Computed values

niobium pyrophosphate (P2_1) by r2SCAN -> electron density-of-states effective mass 3.2 m₀, effective density of states in the conduction band at 300 K 1.4e+20 per cm³, CB1–CB2 separation within the CBM spin channel 0.00 eV, separation between the spin-up and spin-down conduction band minima 0.51 eV, hole mass 7.6 m₀, hole density-of-states effective mass 3.8 m₀
Sr3Mg2Ag7 (R-3m) by r2SCAN -> heat of formation -0.21 eV per atom